Computed values

A substitutional Al impurity next to a substitutional Au impurity in diamond cubic Si (Fd-3m) (charge -1, spin 1/2, about Cs symmetry, nucleus: Si with 4 Si at 2.36 Å, 3.82 Å from the atom with the most spin, mean of 2 alike) was studied in r2SCAN on HSE06 geometries (remark: the isotropic part lacks core polarization), where its ²⁹Si isotropic hf coupling (Axx + Ayy + Azz)/3 equals -26.3 MHz and its axial spin-dipolar term b of the ²⁹Si A-tensor (A∥ = a_iso + 2b) equals -4.18 MHz.